* Th2Mn12P7 (P-6): DFT (r2SCAN) formation energy -0.72 eV/atom
* USn2Cl8 (C2/m): r²SCAN+rVV10 formation energy -1.63 eV/atom